| formula | space group | case | method | computed band gap E_g [eV] |
|---|---|---|---|---|
| Mo5Ag | No. 10 | (100) surface, 5.3-Å-thick slab | r²SCAN | 0.00 |